When tin in the (001) face of silicon at +1 percent strain with the arsenic chemical potential set to Δμ = −0.47 eV is calculated with VASP (PBE), the clearing potential is -0.856 eV, the mean surface stress is 1.73 N/m, the distance to a phase boundary is 0.39 eV and the segregation energy is -0.514 eV.